Computed values

Rh$_{2}$TaMg (space group P4/mmm), (110) slab, 8.6 Å slab
functional: r2SCAN
remark: doubtful: it includes the strain energy of another functional's geometry
surface energy: 1.9 J/m²

Cu$_{3}$Pd$_{2}$Y$_{2}$ (space group C2/m), (100) slab, 8.9 Å slab
functional: SG4
remark: doubtful: it includes the strain energy of another functional's geometry
surface energy: 1.4 J/m²

VTiO$_{4}$ (space group Pmma), (100) slab, 5.7 Å slab
functional: HSE06
remark: doubtful: it includes the strain energy of another functional's geometry
surface energy: 0.7 J/m²

Ni$_{2}$PdCo (space group P3m1), (11$\bar{2}$0) slab, 7.7 Å slab
functional: MACE-MPA-0 (machine-learned potential)
surface energy: 2.0 J/m²